Calculated properties

With r²SCAN, we obtain for a Ga atom (bonded to 4 O; to 5 O without the defect; 2.17 Å from the defect) at an O vacancy (charge +2; the missing O was bonded to 1 In, 1 Ga and 2 Zn; nearest metals Ga at 2.2 Å, Zn at 2.2 Å, Zn at 2.3 Å, In at 2.5 Å and Zn at 2.9 Å) in amorphous phase of In-Ga-Zn-O with 1:3:6 cation stoichiometry (remark: such values missed their lab check; a learned potential made the glass) a quadrupole coupling C_Q of ⁷¹Ga of 20.8 MHz and a field-gradient asymmetry η of 0.73.
With LAK on r2SCAN geometries, we obtain for a Ga atom (neighbours O at 1.81, 1.83, 1.84 and 1.89 Å; nearest metal In at 2.97 Å; 2.3 Å from the defect) at an O vacancy (charge +2; the missing O was bonded to 1 In and 2 Ga; nearest metals Ga at 2.2 Å, Ga at 2.3 Å, In at 2.5 Å, Ga at 2.8 Å and Ga at 3.6 Å) in amorphous indium gallium oxide with an atomic In:Ga ratio of 1:1 (remark: such values missed their lab check; a learned potential made the glass) a quadrupole coupling C_Q of ⁷¹Ga of -20.9 MHz and a field-gradient asymmetry η of 0.80.
Calculations on a Ga atom (bonded to 4 O; 3.29 Å from the defect) at an O vacancy (charge +2; the missing O was bonded to 2 In and 2 Ga; nearest metals Ga at 2.2 Å, In at 2.4 Å, In at 2.5 Å, Ga at 3.0 Å and Ga at 3.3 Å) in amorphous phase of In-Ga-Zn-O with 2:3:1 cation stoichiometry with LAK on r2SCAN geometries (remark: such values missed their lab check; a learned potential made the glass) yield a quadrupole coupling C_Q of ⁷¹Ga of 21.6 MHz.
Calculations on a Ga atom (bonded to 4 O at 1.84 to 1.90 Å) in amorphous Ga2O3 (defect-free, quenched sample 5) with r2SCAN with semicore states (remark: such values missed their lab check; a learned potential made the glass) yield a quadrupole coupling C_Q of ⁷¹Ga of -23.0 MHz.
With HSE06 on r2SCAN geometries, we obtain for a Ga atom (bonded to 4 O; 3.08 Å from the defect) at an O vacancy with one H 2.4 Å away (charge -1; as H on metal; the missing O was bonded to 3 Ga; the metals nearest to the vacant site are Ga at 1.5 Å, Ga at 1.7 Å, Ga at 2.1 Å, Ga at 3.1 Å and Zn at 3.4 Å) in amorphous Ga-Zn oxide (Ga:Zn = 5:1) (remark: such values missed their lab check; a learned potential made the glass; metals trap two of the electrons) a quadrupole coupling C_Q of ⁷¹Ga of 12.4 MHz.
With LAK on r2SCAN geometries, we obtain for a Ga atom (bonded to 4 O at 1.83 to 1.91 Å) in amorphous phase of In-Ga-Zn-O with 3:2:1 cation stoichiometry (sample 4, generated by quenching, no defect introduced) (remark: such values missed their lab check; a learned potential made the glass) a quadrupole coupling C_Q of ⁷¹Ga of 25.7 MHz.
With LAK on r2SCAN geometries, we obtain for a Ga atom (bonded to 5 O; 2.90 Å from the defect) at an O vacancy (charge +2; the missing O was bonded to 2 In and 1 Ga; nearest metals Ga at 2.0 Å, In at 2.3 Å, In at 2.6 Å, Ga at 2.9 Å and Ga at 3.7 Å) in amorphous indium gallium oxide with an atomic In:Ga ratio of 2:1 (remark: such values missed their lab check; a learned potential made the glass) a quadrupole coupling C_Q of ⁷¹Ga of 10.5 MHz.
Calculations on a Ga atom (bonded to 4 O; 2.73 Å from the defect) at interstitial H (charge -1; as a hydroxyl; nearest metals Ga at 2.4 Å, Ga at 2.6 Å, In at 2.6 Å, Ga at 2.7 Å and In at 3.0 Å) in amorphous indium gallium oxide with an atomic In:Ga ratio of 1:2 with LAK on r2SCAN geometries (remark: such values missed their lab check; a learned potential made the glass; metals trap two of the electrons, and in HSE06 such forms are almost never as stable as charge +1) yield a quadrupole coupling C_Q of ⁷¹Ga of 12.0 MHz.
Calculations on a Ga atom (bonded to 4 O; 3.00 Å from the defect) at an O vacancy holding one H (charge -1; as H on metal; the missing O was bonded to 2 Ga and 2 Zn; nearest metals Ga at 1.8 Å, Zn at 2.1 Å, Zn at 2.1 Å, Ga at 2.4 Å and Ga at 3.3 Å) in amorphous gallium zinc oxide with an atomic Ga:Zn ratio of 2:1 with HSE06 on r2SCAN geometries (remark: such values missed their lab check; a learned potential made the glass; metals trap two of the electrons; includes a lasting rearrangement of the glass) yield a quadrupole coupling C_Q of ⁷¹Ga of 11.2 MHz.
Calculations on a Ga atom (bonded to 4 O; 3.73 Å from the defect) at interstitial H (charge +1; as a hydroxyl; nearest metals Ga at 2.4 Å, Ga at 2.5 Å, Ga at 2.7 Å, Ga at 2.7 Å and In at 3.5 Å) in amorphous indium gallium oxide with an atomic In:Ga ratio of 1:5 with r²SCAN (remark: such values missed their lab check; a learned potential made the glass; includes a lasting rearrangement of the glass; the sign means little, as η is near 1) yield a quadrupole coupling C_Q of ⁷¹Ga of -15.8 MHz and a field-gradient asymmetry η of 0.99.
With HSE06 on r2SCAN geometries, we obtain for a Ga atom (bonded to 6 O; 3.39 Å from the defect) at an O vacancy (charge +2; the missing O was bonded to 4 In; nearest metals In at 2.5 Å, In at 2.6 Å, In at 2.7 Å, In at 2.8 Å and Ga at 2.9 Å) in amorphous In-Ga oxide (In:Ga = 3:1) (remark: such values missed their lab check; a learned potential made the glass) a quadrupole coupling C_Q of ⁷¹Ga of 12.6 MHz.
With HSE06 on r2SCAN geometries, we obtain for a Ga atom (bonded to 4 O; 2.90 Å from the defect) at interstitial H (charge -1; as a hydroxyl; nearest metals Ga at 2.5 Å, Zn at 2.6 Å, Zn at 2.6 Å, Zn at 2.9 Å and Ga at 2.9 Å) in amorphous phase of In-Ga-Zn-O with 1:1:4 cation stoichiometry (remark: such values missed their lab check; a learned potential made the glass; it may ionize in a larger cell; metals trap two of the electrons, and in HSE06 such forms are almost never as stable as charge +1) a quadrupole coupling C_Q of ⁷¹Ga of 9.0 MHz.
Calculations on a Ga atom (bonded to 4 O; 3.82 Å from the defect) at interstitial H (charge +1; as a hydroxyl; nearest metals Zn at 2.3 Å, Ga at 2.6 Å, Ga at 2.6 Å, Zn at 2.6 Å and Zn at 2.7 Å) in amorphous gallium zinc oxide with an atomic Ga:Zn ratio of 1:1 with LAK on r2SCAN geometries (remark: such values missed their lab check; a learned potential made the glass) yield a quadrupole coupling C_Q of ⁷¹Ga of -22.1 MHz.
With r2SCAN with semicore states, we obtain for a Ga atom (bonded to 4 O at 1.79 to 1.87 Å) in amorphous phase of In-Ga-Zn-O with 3:1:1 cation stoichiometry (sample 8, generated by quenching, no defect introduced) (remark: such values missed their lab check; a learned potential made the glass) a quadrupole coupling C_Q of ⁷¹Ga of 13.2 MHz.
With HSE06 on r2SCAN geometries, we obtain for a Ga atom (bonded to 5 O and 1 H; to 5 O without the defect; 1.92 Å from the defect) at an O vacancy holding one H (charge -1; as H on metal; the missing O was bonded to 2 Ga; nearest metals Ga at 1.9 Å, Ga at 2.3 Å, Zn at 2.6 Å, Ga at 2.9 Å and Zn at 3.0 Å) in amorphous phase of In-Ga-Zn-O with 1:4:1 cation stoichiometry (remark: such values missed their lab check; a learned potential made the glass; metals trap two of the electrons, and in HSE06 such forms are almost never as stable as charge +1) a quadrupole coupling C_Q of ⁷¹Ga of 30.0 MHz.
With LAK on r2SCAN geometries, we obtain for a Ga atom (with a share of the trapped electrons; neighbours O at 1.84, 1.90 and 2.03 Å; nearest metal Zn at 2.56 Å; 1.59 Å from the defect) at an O vacancy (charge 0; the missing O was bonded to 2 In, 1 Ga and 1 Zn; nearest metals Ga at 1.6 Å, In at 1.9 Å, Zn at 2.3 Å, In at 2.7 Å and Ga at 3.0 Å) in amorphous phase of In-Ga-Zn-O with 1:1:2 cation stoichiometry (remark: such values missed their lab check; a learned potential made the glass; includes a lasting rearrangement of the glass) a quadrupole coupling C_Q of ⁷¹Ga of 23.4 MHz and a field-gradient asymmetry η of 0.65.
With LAK on r2SCAN geometries, we obtain for a Ga atom (with a share of the trapped electrons; neighbours O at 1.91, 1.92 and 1.93 Å; nearest metal Ga at 2.57 Å; 1.44 Å from the defect) at an O vacancy (charge 0; the missing O was bonded to 1 In and 2 Ga; nearest metals Ga at 1.4 Å, Ga at 1.5 Å, In at 3.3 Å, In at 3.4 Å and Ga at 3.5 Å) in amorphous phase of In-Ga-Zn-O with 1:2:1 cation stoichiometry (remark: such values missed their lab check; a learned potential made the glass; includes a lasting rearrangement of the glass) a quadrupole coupling C_Q of ⁷¹Ga of 25.6 MHz and a field-gradient asymmetry η of 0.83.
With r2SCAN with semicore states, we obtain for a Ga atom (bonded to 5 O at 1.84 to 2.14 Å) in amorphous gallium zinc oxide with an atomic Ga:Zn ratio of 1:2 (sample 5, generated by quenching, no defect introduced) (remark: such values missed their lab check; a learned potential made the glass) a quadrupole coupling C_Q of ⁷¹Ga of -24.9 MHz.
Calculations on a Ga atom (bonded to 4 O; 3.19 Å from the defect) at an O vacancy (charge 0; the missing O was bonded to 1 Ga and 3 Zn; nearest metals Ga at 1.6 Å, Zn at 1.7 Å, Zn at 2.6 Å, Zn at 2.8 Å and Ga at 3.2 Å) in amorphous Ga-Zn oxide (Ga:Zn = 1:5) with HSE06 on r2SCAN geometries (remark: such values missed their lab check; a learned potential made the glass) yield a quadrupole coupling C_Q of ⁷¹Ga of 22.1 MHz.
With r2SCAN with semicore states, we obtain for a Ga atom (bonded to 4 O at 1.81 to 1.84 Å) in amorphous In-Ga-Zn oxide (In:Ga:Zn = 2:1:3) (defect-free, quenched sample 3) (remark: such values missed their lab check; a learned potential made the glass) a quadrupole coupling C_Q of ⁷¹Ga of 10.6 MHz.